{"compound": "Σ89 (850)[001] symmetric tilt grain boundary in fcc Ir", "method": "PBEsol", "remark": "the same calculation in r2SCAN missed its lab check", "grain boundary energy [J/m²]": 2.156}